Relaxed structures from a DFT study of interstitial H near the interface of Al2O3 on Ge(001)

They can include metastable forms and reference structures, such as a clean host or a free molecule. Learned potentials proposed many of the starting structures, and made any amorphous part.

A periodic cell (Al52Ge96H5O90, charge -1), relaxed in r2SCAN:
243
Lattice="11.3521 0 0 0 11.3521 0 0.9681 0.4424 29.8057" pbc="T T T"
O 8.508 8.761 0.061
Ge 5.026 10.571 0.423
Ge 2.061 1.957 0.512
Ge 4.399 4.229 0.474
Ge 7.478 1.423 0.685
Ge 10.596 4.884 0.737
Ge 1.078 6.543 0.811
Ge 7.46 7.453 0.826
Ge 9.87 9.711 0.868
Ge 3.357 0.323 1.885
Ge 5.975 2.937 1.911
Ge 0.303 3.036 1.915
Ge 3.082 5.739 1.953
Ge 5.834 8.803 1.983
Ge 8.851 5.872 2.096
Ge 0.228 8.473 2.066
Ge 8.777 0.07 2.189
Ge 1.744 10.129 3.196
Ge 7.339 4.427 3.347
Ge 4.463 7.259 3.332
Ge 10.287 1.566 3.385
Ge 4.641 1.595 3.5
Ge 1.764 4.308 3.466
Ge 7.337 10.009 3.544
Ge 10.188 7.237 3.632
Ge 3.062 8.691 4.738
Ge 0.371 0.142 4.77
Ge 8.799 3.002 4.755
Ge 5.936 5.855 4.775
Ge 5.984 0.133 4.921
Ge 3.167 2.947 4.909
Ge 0.32 5.749 4.879
Ge 8.77 8.655 4.985
Ge 7.442 1.59 6.248
Ge 1.703 7.249 6.241
Ge 4.497 10.033 6.219
Ge 1.74 1.519 6.294
Ge 4.568 4.429 6.263
Ge 10.217 4.361 6.255
Ge 7.361 7.174 6.307
Ge 10.288 10.096 6.252
Ge 8.911 0.205 7.643
Ge 5.893 8.592 7.636
Ge 0.288 2.96 7.673
Ge 5.99 2.987 7.668
Ge 3.129 5.832 7.668
Ge 8.834 5.787 7.695
Ge 0.277 8.625 7.688
Ge 3.151 11.449 7.696
H 6.092 11.411 7.858
Ge 7.056 10.417 8.771
Ge 4.56 1.556 9.103
Ge 10.263 1.567 9.138
Ge 1.688 4.415 9.094
Ge 7.406 4.384 9.1
Ge 4.533 7.222 9.112
Ge 1.697 10.06 9.084
Ge 10.17 7.262 9.16
Ge 8.635 8.774 10.372
Ge 3.074 2.95 10.49
Ge 8.8 2.96 10.534
Ge 6.001 5.829 10.487
Ge 11.635 5.828 10.53
Ge 3.1 8.648 10.496
Ge 11.664 11.472 10.524
Ge 5.962 0.212 10.623
Ge 4.557 4.387 11.811
Ge 10.18 10.055 11.838
Ge 10.249 4.348 11.943
Ge 7.403 7.25 11.916
Ge 4.503 10.067 11.902
Ge 1.686 1.523 11.997
Ge 7.449 1.57 12.049
Ge 1.697 7.272 11.966
Ge 3.176 5.776 13.245
Ge 5.936 3.056 13.317
Ge 8.818 5.779 13.311
Ge 5.888 8.645 13.292
Ge 11.61 8.773 13.331
Ge 11.549 2.861 13.45
Ge 3.129 11.432 13.401
Ge 8.971 11.488 13.404
Ge 1.798 4.313 14.629
Ge 7.352 10.089 14.595
Ge 4.652 1.493 14.721
Ge 4.479 7.203 14.745
Ge 10.191 7.303 14.669
Ge 7.465 4.324 14.78
Ge 1.63 10.149 14.915
Ge 10.125 1.611 15.139
Ge 11.76 5.882 15.82
Ge 6.45 0.491 15.976
Ge 6.262 6.054 15.981
Ge 8.559 8.575 16.018
Ge 3.106 2.793 16.092
Ge 2.781 8.36 16.143
Ge 7.943 2.46 16.36
Ge 0.567 0.43 16.561
O 7.459 7.243 16.679
O 1.492 7.058 16.824
H 11.042 5.191 16.994
O 1.771 1.904 17.086
O 6.371 3.133 17.382
O 9.105 9.49 17.38
H 5.93 11.499 17.359
O 3.577 9.118 17.472
O 3.576 3.55 17.642
O 5.774 5.845 17.716
O 8.704 2.317 18.056
O 11.708 10.998 18.089
O 6.479 9.155 18.201
Al 5.247 4.219 18.386
Al 6.603 7.343 18.528
Al 1.844 3.135 18.559
Al 0.988 6.754 18.576
Al 4.784 9.172 18.683
O 1.679 5.082 18.811
Al 7.045 2.409 18.971
O 11.412 3.049 18.977
Al 8.343 9.366 18.981
O 5.767 1.286 19.239
O 1.266 8.315 19.201
O 10.747 6.202 19.328
O 8.136 7.57 19.39
Al 11.694 9.773 19.378
Al 9.866 2.213 19.524
O 5.059 7.672 19.57
O 6.616 3.953 19.734
O 4.365 4.765 19.824
O 10.059 9.159 19.837
O 4.454 10.388 19.925
Al 11.202 4.572 20.023
O 7.704 10.651 20.045
O 2.49 2.999 20.219
Al 6.02 11.289 20.217
O 8.106 1.879 20.342
Al 2.707 4.915 20.327
Al 9.781 7.429 20.32
O 10.262 0.69 20.551
O 9.767 3.733 20.674
O 1.356 10.691 20.695
Al 5.621 4.419 21.129
O 2.956 6.563 21.082
Al 3.094 10.468 21.083
O 1.057 4.956 21.283
Al 4.524 7.487 21.257
Al 8.547 11.66 21.343
Al 11.617 0.434 21.648
Al 8.401 3.116 21.594
O 5.649 6.117 21.699
O 11.166 7.373 21.718
O 8.774 6.964 21.812
Al 2.722 2.383 21.867
Al 1.394 6.606 21.921
O 3.445 0.645 22.016
O 3.51 8.982 22
O 6.261 11.512 21.995
O 4.569 3.289 22.06
O 6.245 8.506 22.108
O 0.964 1.889 22.322
O 7.263 4.206 22.341
Al 7.071 6.97 22.277
O 8.81 1.668 22.57
O 8.5 10.333 22.674
Al 4.903 0.593 23.063
Al 10.035 7.095 23.05
Al 6.759 9.864 23.106
O 11.266 10.884 23.154
O 2.575 3.244 23.493
O 1.717 6.697 23.585
Al 4.296 3.453 23.809
Al 3.848 9.058 23.756
O 7.394 6.433 23.95
O 5.105 10.368 23.868
Al 0.896 2.685 24.048
Al 9.754 10.242 23.973
Al 7.112 4.577 24.099
O 10.38 5.776 24.226
O 9.998 8.447 24.175
O 4.827 1.821 24.314
Al 8.86 1.827 24.281
O 10.29 2.885 24.429
O 4.435 7.589 24.38
O 5.304 4.765 24.522
O 7.37 2.753 24.578
O 2.58 10.008 24.634
Al 1.042 10.906 24.558
Al 12.128 5.915 24.72
O 7.138 9.113 24.833
O 9.02 11.562 24.997
O 1.316 1.226 25.054
O 0.872 4.23 25.179
Al 9.933 4.393 25.391
Al 4.902 6.334 25.434
Al 7.645 7.461 25.37
O 11.21 10.059 25.582
O 8.155 4.706 25.674
Al 10.717 8.248 25.94
Al 5.17 1.463 26.057
O 12.015 6.969 26.138
O 6.574 11.724 26.182
Al 7.3 3.235 26.335
Al 6.419 9.966 26.27
O 9.046 7.631 26.41
Al 3.24 10.134 26.361
O 3.72 0.567 26.454
O 6.341 6.875 26.464
O 2.763 3.086 26.654
O 3.768 5.868 26.71
Al 8.39 11.67 26.739
Al 2.123 1.43 26.767
O 5.65 2.975 26.819
O 8.503 2.14 26.927
O 4.875 9.586 26.945
Al 0.91 3.829 26.957
O 10.449 4.047 27.046
O 2.752 8.495 26.956
O 1.691 10.959 27.223
Al 2.141 6.822 27.268
O 7.914 9.952 27.322
Al 11.263 10.563 27.44
O 11.934 2.158 27.489
Al 3.467 4.338 27.608
O 9.982 11.734 27.577
O 10.715 8.895 27.655
Al 10.138 2.267 27.771
O 1.776 5.078 27.86
Al 8.983 8.66 27.952
Al 6.399 6.814 28.273
Al 3.881 8.601 28.427
O 6.24 5.176 28.861
O 8.002 7.447 28.896
H 5.553 10.524 28.875
O 2.611 1.353 28.975
O 2.55 7.315 28.969
Al 2.134 11.032 28.995
O 5.251 7.782 29.058
H 10.983 5.059 29.168
O 11.769 10.788 29.3
O 9.615 2.593 29.435
O 3.958 3.766 29.352
O 3.3 9.912 29.442
O 7.327 0.742 29.655

A periodic cell (Al52Ge96H5O90, charge -1), relaxed in r2SCAN:
243
Lattice="11.3521 0 0 0 11.3521 0 0.9681 0.4424 29.8057" pbc="T T T"
O 8.517 8.753 0.065
Ge 5.021 10.579 0.425
Ge 2.062 1.959 0.51
Ge 4.4 4.229 0.472
Ge 7.475 1.428 0.684
Ge 10.593 4.889 0.735
Ge 1.075 6.548 0.812
Ge 7.459 7.451 0.828
Ge 9.873 9.711 0.87
Ge 3.352 0.325 1.89
Ge 5.977 2.943 1.916
Ge 0.307 3.042 1.906
Ge 3.079 5.734 1.945
Ge 5.835 8.809 1.979
Ge 8.847 5.866 2.101
Ge 0.234 8.478 2.073
Ge 8.774 0.071 2.183
Ge 1.754 10.124 3.218
Ge 4.469 7.25 3.313
Ge 10.298 1.561 3.364
Ge 7.345 4.418 3.367
Ge 4.639 1.6 3.5
Ge 1.763 4.309 3.467
Ge 7.335 10.014 3.545
Ge 10.187 7.238 3.629
Ge 3.084 8.667 4.739
Ge 0.36 0.145 4.772
Ge 8.825 2.98 4.755
Ge 5.937 5.868 4.774
Ge 5.979 0.139 4.921
Ge 3.166 2.95 4.912
Ge 0.316 5.753 4.878
Ge 8.77 8.657 4.981
Ge 7.439 1.597 6.247
Ge 1.697 7.255 6.242
Ge 4.493 10.038 6.219
Ge 1.705 1.545 6.29
Ge 10.213 4.367 6.256
Ge 4.543 4.468 6.254
Ge 7.338 7.211 6.314
Ge 10.25 10.122 6.261
Ge 6.023 3.071 7.617
Ge 8.831 0.175 7.692
Ge 0.279 2.986 7.691
Ge 3.103 5.841 7.684
Ge 8.811 5.796 7.679
Ge 0.27 8.652 7.674
Ge 5.925 8.671 7.683
Ge 3.075 11.421 7.652
H 5.901 0.256 7.862
Ge 4.913 1.219 8.773
Ge 10.245 1.563 9.125
Ge 1.743 4.362 9.138
Ge 7.411 4.403 9.114
Ge 4.536 7.241 9.097
Ge 10.226 7.208 9.119
Ge 1.679 10.06 9.102
Ge 7.392 10.072 9.096
Ge 3.206 2.777 10.352
Ge 11.674 0.156 10.527
Ge 8.801 2.96 10.534
Ge 5.964 5.817 10.486
Ge 11.663 5.8 10.533
Ge 3.101 8.649 10.496
Ge 8.796 8.628 10.513
Ge 6.059 11.469 10.624
Ge 4.5 4.341 11.762
Ge 10.245 4.35 11.947
Ge 7.341 7.218 11.948
Ge 4.49 10.083 11.901
Ge 10.22 10.109 11.88
Ge 1.708 1.59 11.973
Ge 1.697 7.272 11.967
Ge 7.443 1.577 12.051
Ge 3.176 5.761 13.226
Ge 5.911 3.067 13.293
Ge 8.812 5.78 13.316
Ge 5.857 8.663 13.31
Ge 11.62 8.769 13.347
Ge 3.108 11.462 13.383
Ge 8.954 11.508 13.429
Ge 11.537 2.858 13.456
Ge 1.793 4.314 14.624
Ge 7.342 10.091 14.606
Ge 4.646 1.499 14.711
Ge 4.464 7.189 14.744
Ge 10.186 7.303 14.673
Ge 7.443 4.318 14.77
Ge 1.638 10.161 14.911
Ge 10.122 1.624 15.157
Ge 11.761 5.881 15.82
Ge 6.437 0.5 15.977
Ge 6.254 6.054 15.98
Ge 8.555 8.575 16.021
Ge 3.103 2.797 16.088
Ge 2.777 8.363 16.142
Ge 7.941 2.461 16.36
Ge 0.565 0.436 16.563
O 7.456 7.24 16.678
O 1.484 7.066 16.823
H 11.039 5.194 16.995
O 1.77 1.906 17.087
O 6.37 3.136 17.381
O 9.104 9.489 17.381
H 5.915 11.505 17.358
O 3.576 9.119 17.47
O 3.574 3.552 17.64
O 5.769 5.847 17.716
O 8.701 2.321 18.059
O 11.709 10.999 18.089
O 6.477 9.156 18.198
Al 5.244 4.221 18.385
Al 6.6 7.344 18.528
Al 1.843 3.138 18.558
Al 0.984 6.757 18.576
Al 4.782 9.174 18.682
O 1.677 5.086 18.811
Al 7.044 2.414 18.973
O 11.41 3.052 18.976
Al 8.34 9.367 18.981
O 5.764 1.292 19.241
O 1.264 8.318 19.204
O 10.745 6.205 19.328
O 8.133 7.571 19.39
Al 11.692 9.775 19.379
Al 9.864 2.216 19.525
O 5.058 7.674 19.57
O 6.615 3.958 19.733
O 4.362 4.767 19.824
O 10.056 9.162 19.837
O 4.453 10.391 19.923
Al 11.2 4.574 20.022
O 7.701 10.654 20.044
O 2.488 3.003 20.219
Al 6.018 11.293 20.216
O 8.103 1.882 20.345
Al 2.704 4.919 20.326
Al 9.779 7.431 20.321
O 10.259 0.692 20.551
O 9.766 3.736 20.675
O 1.354 10.693 20.695
Al 5.62 4.421 21.129
O 2.955 6.566 21.083
Al 3.092 10.471 21.082
O 1.055 4.959 21.283
Al 4.523 7.49 21.257
Al 8.544 11.663 21.343
Al 11.615 0.437 21.648
Al 8.401 3.118 21.596
O 5.648 6.119 21.699
O 11.164 7.376 21.718
O 8.772 6.966 21.813
Al 2.721 2.385 21.866
Al 1.393 6.609 21.92
O 3.444 0.647 22.015
O 3.509 8.985 21.999
O 6.26 11.514 21.995
O 4.568 3.291 22.06
O 6.244 8.508 22.108
O 0.962 1.891 22.322
O 7.262 4.209 22.342
Al 7.069 6.972 22.277
O 8.81 1.67 22.571
O 8.499 10.335 22.674
Al 4.902 0.595 23.061
Al 10.034 7.097 23.051
Al 6.758 9.866 23.106
O 11.264 10.886 23.154
O 2.574 3.246 23.493
O 1.715 6.7 23.585
Al 4.296 3.455 23.808
Al 3.847 9.06 23.755
O 5.104 10.371 23.867
Al 0.896 2.687 24.048
O 7.392 6.435 23.95
Al 9.753 10.245 23.973
Al 7.111 4.579 24.099
O 10.379 5.778 24.226
O 9.996 8.449 24.175
O 4.826 1.823 24.313
Al 8.86 1.829 24.283
O 10.29 2.887 24.43
O 4.434 7.591 24.379
O 5.303 4.767 24.522
O 7.369 2.755 24.578
O 2.579 10.009 24.634
Al 1.041 10.909 24.558
Al 12.127 5.917 24.72
O 7.138 9.115 24.834
O 9.019 11.563 24.998
O 1.315 1.228 25.054
O 0.872 4.232 25.179
Al 9.932 4.395 25.391
Al 4.901 6.337 25.433
Al 7.644 7.463 25.37
O 11.209 10.062 25.582
O 8.154 4.709 25.674
Al 10.716 8.25 25.94
Al 5.169 1.464 26.056
O 12.014 6.971 26.138
O 6.574 11.726 26.183
Al 7.299 3.238 26.335
Al 6.419 9.967 26.273
O 9.045 7.632 26.411
Al 3.239 10.136 26.36
O 3.719 0.568 26.453
O 6.34 6.877 26.464
O 2.762 3.087 26.652
O 3.768 5.87 26.71
Al 8.389 11.672 26.74
Al 2.122 1.432 26.767
O 5.649 2.977 26.818
O 8.503 2.142 26.926
O 4.875 9.588 26.947
Al 0.91 3.831 26.956
O 10.449 4.049 27.046
O 2.753 8.496 26.955
O 1.69 10.96 27.222
Al 2.141 6.823 27.268
O 7.914 9.953 27.324
Al 11.262 10.565 27.44
O 11.933 2.16 27.489
Al 3.468 4.338 27.606
O 9.981 11.736 27.578
O 10.715 8.897 27.655
Al 10.137 2.27 27.771
O 1.776 5.079 27.861
Al 8.983 8.66 27.953
Al 6.399 6.814 28.273
Al 3.879 8.602 28.427
O 6.243 5.176 28.859
O 8.001 7.449 28.896
H 5.546 10.532 28.878
O 2.611 1.354 28.974
O 2.546 7.319 28.968
Al 2.134 11.033 28.995
O 5.248 7.779 29.057
H 10.982 5.068 29.164
O 3.962 3.763 29.348
O 11.769 10.789 29.3
O 9.612 2.598 29.434
O 3.3 9.913 29.442
O 7.318 0.753 29.654

A periodic cell (Al52Ge96H5O90, charge -1), relaxed in r2SCAN:
243
Lattice="11.3521 0 0 0 11.3521 0 0.9681 0.4424 29.8057" pbc="T T T"
O 8.518 8.734 0.069
Ge 5.014 10.568 0.427
Ge 2.047 1.954 0.52
Ge 4.39 4.224 0.479
Ge 7.458 1.423 0.679
Ge 10.583 4.885 0.738
Ge 1.063 6.549 0.809
Ge 7.452 7.439 0.835
Ge 9.873 9.7 0.871
Ge 3.346 0.318 1.893
Ge 5.957 2.925 1.925
Ge 0.294 3.046 1.924
Ge 3.073 5.75 1.93
Ge 5.839 8.806 1.989
Ge 8.837 5.851 2.114
Ge 0.229 8.471 2.086
Ge 8.773 0.067 2.161
Ge 1.745 10.124 3.234
Ge 4.463 7.246 3.321
Ge 10.264 1.558 3.374
Ge 7.324 4.403 3.379
Ge 4.618 1.589 3.517
Ge 1.766 4.331 3.455
Ge 7.355 10.013 3.534
Ge 10.177 7.229 3.636
Ge 0.321 0.135 4.774
Ge 8.786 2.967 4.793
Ge 5.918 5.848 4.792
Ge 3.071 8.649 4.757
Ge 5.981 0.115 4.91
Ge 3.137 2.956 4.906
Ge 0.311 5.746 4.874
Ge 8.763 8.65 4.981
Ge 4.556 9.968 6.206
Ge 1.645 1.57 6.255
Ge 7.4 1.56 6.29
Ge 4.55 4.417 6.272
Ge 10.198 4.369 6.26
Ge 1.675 7.249 6.259
Ge 7.343 7.19 6.312
Ge 10.251 10.092 6.273
H 4.386 1.357 6.43
Ge 3.435 0.403 7.409
Ge 8.839 0.159 7.697
Ge 5.989 3.009 7.704
Ge 11.586 2.965 7.69
Ge 3.125 5.838 7.67
Ge 8.826 5.809 7.682
Ge 5.936 8.619 7.697
Ge 0.332 8.709 7.714
Ge 1.863 10.213 8.949
Ge 1.7 4.393 9.089
Ge 7.428 4.399 9.103
Ge 4.518 7.238 9.123
Ge 10.235 7.255 9.1
Ge 7.375 10.077 9.093
Ge 4.605 1.597 9.193
Ge 10.231 1.553 9.153
Ge 3.08 2.95 10.549
Ge 8.804 2.971 10.547
Ge 5.991 5.828 10.47
Ge 11.653 5.825 10.535
Ge 3.063 8.685 10.453
Ge 8.79 8.656 10.526
Ge 0.362 11.463 10.455
Ge 6.017 0.156 10.582
Ge 4.561 4.41 11.835
Ge 4.498 10.06 11.872
Ge 10.244 10.131 11.867
Ge 1.661 1.514 12.004
Ge 7.446 1.567 12.035
Ge 10.257 4.354 11.951
Ge 7.35 7.222 11.953
Ge 1.709 7.292 11.955
Ge 5.931 3.045 13.314
Ge 3.175 5.801 13.256
Ge 8.826 5.785 13.321
Ge 5.869 8.671 13.306
Ge 11.623 8.771 13.339
Ge 3.138 11.435 13.385
Ge 8.968 11.516 13.418
Ge 11.551 2.87 13.464
Ge 1.809 4.32 14.635
Ge 7.361 10.095 14.598
Ge 4.649 1.491 14.725
Ge 10.195 7.312 14.678
Ge 7.453 4.326 14.776
Ge 4.475 7.215 14.763
Ge 1.64 10.157 14.911
Ge 10.13 1.622 15.156
Ge 11.767 5.886 15.823
Ge 6.456 0.5 15.975
Ge 6.26 6.059 15.986
Ge 8.56 8.579 16.024
Ge 3.11 2.794 16.098
Ge 2.777 8.371 16.155
Ge 7.949 2.472 16.365
Ge 0.572 0.434 16.566
O 7.463 7.243 16.68
O 1.491 7.066 16.829
H 11.043 5.199 16.996
O 1.773 1.909 17.093
O 6.378 3.138 17.381
O 9.103 9.497 17.383
H 5.95 11.511 17.364
O 3.569 9.134 17.482
O 3.584 3.549 17.647
O 5.776 5.847 17.72
O 8.707 2.322 18.062
O 11.715 10.993 18.089
O 6.476 9.156 18.2
Al 5.249 4.221 18.391
Al 6.601 7.346 18.534
Al 1.844 3.139 18.566
Al 0.988 6.753 18.583
Al 4.782 9.176 18.689
O 1.684 5.083 18.812
Al 7.048 2.41 18.975
O 11.412 3.052 18.983
Al 8.345 9.368 18.985
O 5.77 1.285 19.235
O 1.266 8.313 19.208
O 10.747 6.2 19.331
O 8.136 7.572 19.391
Al 11.697 9.772 19.383
Al 9.866 2.213 19.532
O 5.058 7.674 19.573
O 6.614 3.953 19.734
O 4.366 4.766 19.828
O 10.06 9.16 19.838
O 4.456 10.391 19.931
Al 11.199 4.572 20.031
O 7.703 10.651 20.048
O 2.491 3.002 20.224
Al 6.02 11.292 20.221
O 8.105 1.88 20.349
Al 2.708 4.917 20.331
Al 9.782 7.429 20.323
O 10.261 0.689 20.555
O 9.767 3.732 20.683
O 1.357 10.691 20.698
Al 5.622 4.417 21.134
O 2.957 6.565 21.086
Al 3.094 10.469 21.088
O 1.058 4.959 21.285
Al 4.526 7.489 21.262
Al 8.544 11.659 21.35
Al 8.403 3.112 21.605
Al 11.616 0.434 21.653
O 5.65 6.117 21.7
O 11.165 7.374 21.72
O 8.773 6.963 21.812
Al 2.722 2.383 21.871
Al 1.395 6.609 21.923
O 3.446 0.646 22.019
O 3.509 8.982 22.003
O 6.263 11.516 21.997
O 4.569 3.288 22.064
O 6.244 8.505 22.109
O 0.963 1.889 22.324
O 7.261 4.205 22.342
Al 7.071 6.969 22.28
O 8.811 1.663 22.577
O 8.499 10.328 22.677
Al 4.904 0.593 23.066
Al 10.033 7.093 23.052
Al 6.759 9.86 23.112
O 11.266 10.882 23.156
O 2.574 3.244 23.497
O 1.716 6.697 23.588
Al 4.296 3.45 23.814
Al 3.847 9.057 23.76
O 5.106 10.367 23.867
O 7.394 6.431 23.951
Al 9.756 10.239 23.976
Al 0.895 2.684 24.052
Al 7.109 4.576 24.1
O 10.378 5.772 24.224
O 9.995 8.443 24.177
O 4.825 1.818 24.318
Al 8.859 1.824 24.291
O 10.289 2.884 24.431
O 4.434 7.585 24.378
O 5.302 4.764 24.525
O 7.366 2.752 24.575
O 2.581 10.01 24.635
Al 1.041 10.906 24.563
Al 12.126 5.913 24.721
O 7.135 9.107 24.837
O 9.019 11.555 24.999
O 1.314 1.226 25.057
O 0.87 4.229 25.181
Al 9.93 4.391 25.391
Al 4.895 6.332 25.438
Al 7.641 7.454 25.374
O 11.207 10.057 25.583
O 8.152 4.705 25.674
Al 10.711 8.245 25.941
Al 5.171 1.457 26.061
O 12.009 6.967 26.137
O 6.575 11.717 26.184
Al 7.299 3.232 26.334
Al 6.419 9.959 26.277
O 9.042 7.623 26.413
Al 3.239 10.135 26.363
O 3.718 0.567 26.46
O 6.337 6.867 26.466
O 2.758 3.086 26.66
O 3.76 5.867 26.713
Al 8.389 11.663 26.741
Al 2.12 1.43 26.774
O 5.653 2.968 26.821
O 8.509 2.134 26.909
O 2.751 8.493 26.949
O 4.873 9.584 26.946
Al 0.904 3.829 26.96
O 10.444 4.047 27.047
O 1.688 10.958 27.222
Al 2.132 6.824 27.268
O 7.914 9.944 27.327
Al 11.26 10.558 27.443
O 11.927 2.157 27.491
Al 3.455 4.34 27.618
O 9.979 11.73 27.584
O 10.71 8.891 27.654
Al 10.132 2.266 27.771
O 1.766 5.08 27.864
Al 8.981 8.649 27.959
Al 6.393 6.803 28.277
Al 3.873 8.597 28.425
O 6.235 5.165 28.864
O 7.994 7.44 28.901
H 5.546 10.513 28.882
O 2.6 1.35 28.979
O 2.525 7.328 28.964
Al 2.132 11.027 28.996
O 5.236 7.766 29.053
H 10.966 5.063 29.171
O 11.771 10.771 29.299
O 9.588 2.601 29.425
O 3.947 3.761 29.356
O 3.3 9.91 29.44
O 7.302 0.749 29.646
